Simulation summary

According to HSE06+BSE, double perovskite La2MgGeO6 (remark: doubtful) has an exciton binding energy (lowest direct state) of 0.555 eV, an E_opt (first bright exciton) of 5.569 eV and a refractive index n at 589 nm with electron-hole interaction of 2.136.
At the PBEsol level, Rb2NaInF6 [I4/m] (+3.6% biaxial strain in the (110) plane, other dimensions held) shows an energy relative to the unstrained structure of 10.83 meV per atom and a mean in-plane stress (negative in compression) of 2.603 GPa.